DFT results

cubic NaSrZnBi (F4̄3m) by SevenNet-0 (machine-learned potential) (remark: without LO-TO splitting) => top zone-centre optical mode 116 cm-1
cubic VIrSb (F4̄3m), under 2.5 GPa by r2SCAN (remark: without LO-TO splitting) => top zone-centre optical mode 219 cm-1